Simulation summary

[r2SCAN+rVV10] Nb_Ti substitutional defect at the 180° DW on (100) in tetragonal PbTiO₃, with a and b clamped to SrTiO3, charge +1, defect at (0.5, 0.5, 0.5) of the non-polar parent's cell, one defect per 145 Å² of wall: shortest Nb bond length at the most stable site at the domain wall = 1.87 Å, Bader atomic charge of Nb in the minimum-energy configuration at the domain wall = 2.84 e, shortest Nb bond length in the preferred domain = 1.83 Å, QB(Nb), lower-energy domain = 2.83 e